DFT results

PET-OMAD-S (machine-learned potential) gives monoclinic GeHf2N4 in Pm a G_VRH of 28.84 GPa, a polycrystalline Young's modulus (Hill) of 80.68 GPa, a maximum zone-centre vibrational frequency of the computational cell of 875.5 cm⁻¹, a Poisson's ratio (Hill) of 0.399, a longitudinal acoustic velocity (polycrystalline average) of 4.718 km s⁻¹ and a vt (polycrystal) of 1.937 km s⁻¹.